1. H/Si(110) (H-capped everywhere but the reacting site), band of the Si-H stretch of SiH bonded to Ge and two Si (one mode per cell) at the reacting site before the step Si2H6(g) → Si2H5* + H* (at two bonded surface atoms (bare Ge and bare Ge)), A$_{cell}$ = 1.3 nm²: DFT (PBEsol) (remark: not checked against measurements; rough, from few k-points) per-cell infrared absorption intensity summed over x and y in the surface plane 60 km/mol
2. amorphous SiO$_2$ with a surface OH density of 4.1 nm⁻², band of the bend of OH bonded to Si (mixed with the Si-O stretch of OH bonded to Si; motion of the slab's own bonds; the higher in wavenumber of 2 such; one mode per cell) at the reacting site before the step O-H* + SiMe3Cl → O-SiMe2Cl* + CH4, A$_{cell}$ = 1.5 nm²: DFT (PBEsol) (remark: not checked against measurements; one small patch, and a learned potential made the glass; less sure, as it couples to atoms that were held; rough, from few k-points) per-cell infrared absorption intensity summed over x and y in the surface plane 280 km/mol